When TcW6Ba24SbO48 (Fm-3m, cubic) (spin polarization neglected) is calculated with HSE, the formation energy is -2.53 eV atom⁻¹.

When Os2NiO6 (P321, trigonal) is calculated with r²SCAN, the formation energy is -1.16 eV atom⁻¹.

We ran r2SCAN+rVV10 on MgSb2 (Immm, orthorhombic) and found that its formation energy is -0.13 eV atom⁻¹.

When CaFeO(AsO4) (P212121) is calculated with r2SCAN+U, the formation energy is -2.11 eV atom⁻¹.

We ran r²SCAN on Y3Sb2Se (Immm) and found that its formation energy is -1.62 eV atom⁻¹.

We ran r²SCAN on Fe5Si3O12 (Cc, monoclinic) and found that its formation energy is -2.10 eV atom⁻¹.

When BaHf4S8 (R-3m) is calculated with r2SCAN+rVV10, the formation energy is -1.94 eV atom⁻¹.

When Zn2CaSi2 (I4/mmm, tetragonal) is calculated with r2SCAN+rVV10, the formation energy is -0.34 eV atom⁻¹.

We ran r²SCAN on Cu3Ni2Ca (P6/mmm, hexagonal) and found that its formation energy is -0.08 eV atom⁻¹.

We ran r²SCAN on Zn5Ca2Si (Amm2, orthorhombic) and found that its formation energy is -0.31 eV atom⁻¹.

We ran r²SCAN on LuIn2 (Cmmm) and found that its formation energy is -0.47 eV atom⁻¹.

We ran r²SCAN on rock-salt HfO and found that its formation energy is -2.11 eV atom⁻¹.

When Al2Pd3 (Pnma, orthorhombic) is calculated with r²SCAN, the formation energy is -0.85 eV atom⁻¹.

We ran r²SCAN on AgBa2Te4 (P-4m2, tetragonal) and found that its formation energy is -1.23 eV atom⁻¹.

When In2ZnGeN4 (I-42m, tetragonal) is calculated with r2SCAN+rVV10, the formation energy is -0.22 eV atom⁻¹.

We ran r²SCAN on Bi4Pd8La3 (Fm-3m, cubic) and found that its formation energy is -0.69 eV atom⁻¹.

We ran r²SCAN on BeSc3Si3 (Imm2, orthorhombic) and found that its formation energy is -0.71 eV atom⁻¹.

When Al2BeSiN4 (Pc, monoclinic) is calculated with r2SCAN+rVV10, the formation energy is -1.55 eV atom⁻¹.

We ran optB86b-vdW on ilmenite-type LiAsO3 and found that its formation energy is -1.71 eV atom⁻¹.

When Ga4Zn4La3 (Immm, orthorhombic) is calculated with r²SCAN, the formation energy is -0.60 eV atom⁻¹.

When skutterudite Pt4BaGe12 is calculated with r2SCAN+rVV10, the formation energy is -0.38 eV atom⁻¹.

When La3GaO6 (Cmc21) is calculated with r²SCAN, the formation energy is -3.34 eV atom⁻¹.

When ZnPtZr (Pnma, orthorhombic) is calculated with r²SCAN, the formation energy is -0.88 eV atom⁻¹.

When C14 HfAl2 (P63/mmc) is calculated with r2SCAN+rVV10, the formation energy is -0.51 eV atom⁻¹.